Cs$_2$SbO$_6$As (P2$_1$/m) (temperature: 300) was studied in Boltzmann equation in PET-MAD, on a structure that the potential relaxed and DFT didn't, where its average κ$_L$ at room temperature (MLIP, BTE) equals 1.39 W/mK, its maximum directional lattice thermal conductivity κ$_{lat}$ at room temperature (BTE with MLIP force constants) equals 2.91 W/mK, its lattice thermal conductivity along the least conductive direction at room temperature (BTE, machine-learned potential) equals 0.46 W/mK, its MLIP-based Boltzmann-transport lattice thermal conductivity anisotropy (highest/lowest direction) at room temperature equals 6.39, its mean lattice contribution to the thermal conductivity at room temperature with all elements monoisotopic (Boltzmann equation, machine-learnt potential) equals 1.41 W/mK and its average fractional linewidth Γ/ω at room temperature from the phonon BTE with an ML potential equals 4.4 %.
tungsten dioxide (P6$_3$/mmc) (temperature: 300) was studied in Boltzmann equation in PET-MAD, on a structure that the potential relaxed and DFT didn't, where its average κ$_L$ at room temperature (MLIP, BTE) equals 87.83 W/mK, its mean lattice contribution to the thermal conductivity at room temperature with all elements monoisotopic (Boltzmann equation, machine-learnt potential) equals 89.76 W/mK, its average fractional linewidth Γ/ω at room temperature from the phonon BTE with an ML potential equals 0.6 %, its off-diagonal fraction κ$_{OD}$/κ$_L$ at room temperature (phonon Boltzmann transport, MLFF) equals 0.0 %, its 4ph share of the total scattering rate of heat-carrying phonons at room temperature (phonon BTE with an ML potential) equals 3 % and its Λ$_{50}$ at room temperature (phonon BTE, MLIP) equals 224.1 nm.
Within Boltzmann equation in PET-MAD, on a structure that the potential relaxed and DFT didn't, Ca$_2$SrI$_6$ (C2/m) (temperature: 300) is found to have an average κ$_L$ at room temperature (MLIP, BTE) of 0.57 W/mK, a maximum directional lattice thermal conductivity κ$_{lat}$ at room temperature (BTE with MLIP force constants) of 0.69 W/mK, a lattice thermal conductivity along the least conductive direction at room temperature (BTE, machine-learned potential) of 0.43 W/mK, a MLIP-based Boltzmann-transport lattice thermal conductivity anisotropy (highest/lowest direction) at room temperature of 1.59, a mean lattice contribution to the thermal conductivity at room temperature with all elements monoisotopic (Boltzmann equation, machine-learnt potential) of 0.57 W/mK and an average fractional linewidth Γ/ω at room temperature from the phonon BTE with an ML potential of 4.3 %.
BeSiS3 (C222) (temperature: 300) was studied in Boltzmann equation in PET-MAD (on a structure that the potential relaxed and DFT didn't), where its average κ$_L$ at room temperature (MLIP, BTE) equals 25.90 W/mK, its maximum directional lattice thermal conductivity κ$_{lat}$ at room temperature (BTE with MLIP force constants) equals 30.00 W/mK, its lattice thermal conductivity along the least conductive direction at room temperature (BTE, machine-learned potential) equals 18.6 W/mK, its MLIP-based Boltzmann-transport lattice thermal conductivity anisotropy (highest/lowest direction) at room temperature equals 1.62, its mean lattice contribution to the thermal conductivity at room temperature with all elements monoisotopic (Boltzmann equation, machine-learnt potential) equals 26.60 W/mK and its average fractional linewidth Γ/ω at room temperature from the phonon BTE with an ML potential equals 0.5 %.
Os$_2$Fe$_4$Ti$_3$Si$_3$ (I4/mmm) (temperature: 300) was studied in Boltzmann equation in PET-OMat (on a structure that the potential relaxed and DFT didn't), where its average κ$_L$ at room temperature (MLIP, BTE) equals 17.20 W/mK, its maximum directional lattice thermal conductivity κ$_{lat}$ at room temperature (BTE with MLIP force constants) equals 20.80 W/mK, its lattice thermal conductivity along the least conductive direction at room temperature (BTE, machine-learned potential) equals 9.80 W/mK, its MLIP-based Boltzmann-transport lattice thermal conductivity anisotropy (highest/lowest direction) at room temperature equals 2.12, its mean lattice contribution to the thermal conductivity at room temperature with all elements monoisotopic (Boltzmann equation, machine-learnt potential) equals 18.00 W/mK and its average fractional linewidth Γ/ω at room temperature from the phonon BTE with an ML potential equals 0.4 %.
Within Boltzmann equation in PET-MAD, on a structure that the potential relaxed and DFT didn't, NaLi4CuN2 (Imm2) (temperature: 300) is found to have an average κ$_L$ at room temperature (MLIP, BTE) of 2.81 W/mK, a maximum directional lattice thermal conductivity κ$_{lat}$ at room temperature (BTE with MLIP force constants) of 3.29 W/mK, a lattice thermal conductivity along the least conductive direction at room temperature (BTE, machine-learned potential) of 2.47 W/mK, a MLIP-based Boltzmann-transport lattice thermal conductivity anisotropy (highest/lowest direction) at room temperature of 1.33, a mean lattice contribution to the thermal conductivity at room temperature with all elements monoisotopic (Boltzmann equation, machine-learnt potential) of 2.83 W/mK and an average fractional linewidth Γ/ω at room temperature from the phonon BTE with an ML potential of 7.4 %.
LaLiF$_4$ (I4$_1$/a) (temperature: 300) was studied in Boltzmann equation in PET-MAD (on a structure that the potential relaxed and DFT didn't), where its average κ$_L$ at room temperature (MLIP, BTE) equals 3.20 W/mK, its maximum directional lattice thermal conductivity κ$_{lat}$ at room temperature (BTE with MLIP force constants) equals 3.70 W/mK, its lattice thermal conductivity along the least conductive direction at room temperature (BTE, machine-learned potential) equals 3.00 W/mK, its MLIP-based Boltzmann-transport lattice thermal conductivity anisotropy (highest/lowest direction) at room temperature equals 1.23, its mean lattice contribution to the thermal conductivity at room temperature with all elements monoisotopic (Boltzmann equation, machine-learnt potential) equals 3.20 W/mK and its average fractional linewidth Γ/ω at room temperature from the phonon BTE with an ML potential equals 2.8 %.
Within Boltzmann equation in PET-MAD, on a structure that the potential relaxed and DFT didn't, HfSeS (P3m1) (temperature: 300) is found to have an average κ$_L$ at room temperature (MLIP, BTE) of 8.03 W/mK, a maximum directional lattice thermal conductivity κ$_{lat}$ at room temperature (BTE with MLIP force constants) of 11.59 W/mK, a lattice thermal conductivity along the least conductive direction at room temperature (BTE, machine-learned potential) of 0.92 W/mK, a MLIP-based Boltzmann-transport lattice thermal conductivity anisotropy (highest/lowest direction) at room temperature of 12.55, a mean lattice contribution to the thermal conductivity at room temperature with all elements monoisotopic (Boltzmann equation, machine-learnt potential) of 8.09 W/mK and an average fractional linewidth Γ/ω at room temperature from the phonon BTE with an ML potential of 3.3 %.
Within Boltzmann equation in PET-MAD, on a structure that the potential relaxed and DFT didn't, CsBe2(BO3)F2 (R32) (temperature: 300) is found to have an average κ$_L$ at room temperature (MLIP, BTE) of 3.10 W/mK, a maximum directional lattice thermal conductivity κ$_{lat}$ at room temperature (BTE with MLIP force constants) of 3.84 W/mK, a lattice thermal conductivity along the least conductive direction at room temperature (BTE, machine-learned potential) of 1.61 W/mK, a MLIP-based Boltzmann-transport lattice thermal conductivity anisotropy (highest/lowest direction) at room temperature of 2.38, a mean lattice contribution to the thermal conductivity at room temperature with all elements monoisotopic (Boltzmann equation, machine-learnt potential) of 3.12 W/mK and an average fractional linewidth Γ/ω at room temperature from the phonon BTE with an ML potential of 4.1 %.
PbSr$_6$SI$_{12}$ (R$\bar{3}$) (temperature: 300) was studied in Boltzmann equation in PET-MAD, on a structure that the potential relaxed and DFT didn't, where its average κ$_L$ at room temperature (MLIP, BTE) equals 0.42 W/mK, its maximum directional lattice thermal conductivity κ$_{lat}$ at room temperature (BTE with MLIP force constants) equals 0.50 W/mK, its lattice thermal conductivity along the least conductive direction at room temperature (BTE, machine-learned potential) equals 0.38 W/mK, its MLIP-based Boltzmann-transport lattice thermal conductivity anisotropy (highest/lowest direction) at room temperature equals 1.31, its mean lattice contribution to the thermal conductivity at room temperature with all elements monoisotopic (Boltzmann equation, machine-learnt potential) equals 0.42 W/mK and its average fractional linewidth Γ/ω at room temperature from the phonon BTE with an ML potential equals 4.7 %.
AlRhO3 (R3c) (temperature: 300, grain: 20) was studied in Boltzmann equation in PET-MAD, on a structure that the potential relaxed and DFT didn't, where its average κ$_L$ at room temperature (MLIP, BTE) equals 35.40 W/mK, its maximum directional lattice thermal conductivity κ$_{lat}$ at room temperature (BTE with MLIP force constants) equals 36.30 W/mK, its lattice thermal conductivity along the least conductive direction at room temperature (BTE, machine-learned potential) equals 34.95 W/mK, its MLIP-based Boltzmann-transport lattice thermal conductivity anisotropy (highest/lowest direction) at room temperature equals 1.04, its mean lattice contribution to the thermal conductivity at room temperature with all elements monoisotopic (Boltzmann equation, machine-learnt potential) equals 35.43 W/mK and its average fractional linewidth Γ/ω at room temperature from the phonon BTE with an ML potential equals 0.6 %.
Within Boltzmann equation in PET-MAD, on a structure that the potential relaxed and DFT didn't, CdBa$_2$P$_2$ (Cmc2$_1$) (temperature: 300) is found to have an average κ$_L$ at room temperature (MLIP, BTE) of 1.77 W/mK, a maximum directional lattice thermal conductivity κ$_{lat}$ at room temperature (BTE with MLIP force constants) of 2.53 W/mK, a lattice thermal conductivity along the least conductive direction at room temperature (BTE, machine-learned potential) of 1.13 W/mK, a MLIP-based Boltzmann-transport lattice thermal conductivity anisotropy (highest/lowest direction) at room temperature of 2.25, a mean lattice contribution to the thermal conductivity at room temperature with all elements monoisotopic (Boltzmann equation, machine-learnt potential) of 1.78 W/mK and an average fractional linewidth Γ/ω at room temperature from the phonon BTE with an ML potential of 2.0 %.
Within Boltzmann equation in PET-MAD (on a structure that the potential relaxed and DFT didn't), platinum dioxide (Fd$\bar{3}$m) (temperature: 300) is found to have an average κ$_L$ at room temperature (MLIP, BTE) of 80.30 W/mK, a maximum directional lattice thermal conductivity κ$_{lat}$ at room temperature (BTE with MLIP force constants) of 80.30 W/mK, a lattice thermal conductivity along the least conductive direction at room temperature (BTE, machine-learned potential) of 80.3 W/mK, a MLIP-based Boltzmann-transport lattice thermal conductivity anisotropy (highest/lowest direction) at room temperature of 1.00, a mean lattice contribution to the thermal conductivity at room temperature with all elements monoisotopic (Boltzmann equation, machine-learnt potential) of 83.40 W/mK and an average fractional linewidth Γ/ω at room temperature from the phonon BTE with an ML potential of 0.2 %.
Be2ZrF8 (I-4) (temperature: 300) was studied in Boltzmann equation in PET-OMAD (on a structure that the potential relaxed and DFT didn't), where its average κ$_L$ at room temperature (MLIP, BTE) equals 6.30 W/mK, its maximum directional lattice thermal conductivity κ$_{lat}$ at room temperature (BTE with MLIP force constants) equals 7.10 W/mK, its lattice thermal conductivity along the least conductive direction at room temperature (BTE, machine-learned potential) equals 4.70 W/mK, its MLIP-based Boltzmann-transport lattice thermal conductivity anisotropy (highest/lowest direction) at room temperature equals 1.50, its mean lattice contribution to the thermal conductivity at room temperature with all elements monoisotopic (Boltzmann equation, machine-learnt potential) equals 6.30 W/mK and its average fractional linewidth Γ/ω at room temperature from the phonon BTE with an ML potential equals 1.9 %.
Lu$_2$CeO$_4$Cl$_2$ (I4/mmm) (temperature: 300) was studied in Boltzmann equation in PET-OMat (on a structure that the potential relaxed and DFT didn't), where its average κ$_L$ at room temperature (MLIP, BTE) equals 3.00 W/mK, its maximum directional lattice thermal conductivity κ$_{lat}$ at room temperature (BTE with MLIP force constants) equals 4.20 W/mK, its lattice thermal conductivity along the least conductive direction at room temperature (BTE, machine-learned potential) equals 0.60 W/mK, its MLIP-based Boltzmann-transport lattice thermal conductivity anisotropy (highest/lowest direction) at room temperature equals 7.03, its mean lattice contribution to the thermal conductivity at room temperature with all elements monoisotopic (Boltzmann equation, machine-learnt potential) equals 3.00 W/mK and its average fractional linewidth Γ/ω at room temperature from the phonon BTE with an ML potential equals 5.6 %.
orthorhombic zinc monoantimonide (temperature: 300) was studied in Boltzmann equation in PET-MAD, on a structure that the potential relaxed and DFT didn't, where its average κ$_L$ at room temperature (MLIP, BTE) equals 2.95 W/mK, its maximum directional lattice thermal conductivity κ$_{lat}$ at room temperature (BTE with MLIP force constants) equals 3.07 W/mK, its lattice thermal conductivity along the least conductive direction at room temperature (BTE, machine-learned potential) equals 2.79 W/mK, its MLIP-based Boltzmann-transport lattice thermal conductivity anisotropy (highest/lowest direction) at room temperature equals 1.10, its mean lattice contribution to the thermal conductivity at room temperature with all elements monoisotopic (Boltzmann equation, machine-learnt potential) equals 2.97 W/mK and its average fractional linewidth Γ/ω at room temperature from the phonon BTE with an ML potential equals 3.6 %. Experimentally, ZnSb (Pbca) has a thermal conductivity of 0.03 W/(cm K) (298 K, conductivity 556 S/cm).